| formula | case | method | remark | change in the ferromagnetic slab's spin moment on coating [μB per molecule] |
|---|---|---|---|---|
| clean nickel (111) surface | ordered monolayer of the carboxylic acid C12H25NO2 (R-COOH → RCOO* + ½ H2, R = 11-aminoundecyl), 4.81 molecules per square nanometre, with 1 in the computational cell | BEEF-vdW on rev-vdW-DF2 geometries | not checked against measurements; uncertain by about 0.2 μB | 0.2 |
| bare Co(0001) | ordered monolayer of the phosphonic acid C18H39O3P (R-PO(OH)2 → RPO3* + H2, R = octadecyl), 4.76 molecules per nm², 1 per cell | r2SCAN+rVV10 on rev-vdW-DF2 geometries | not checked against measurements; uncertain by about 0.2 μB | 0.9 |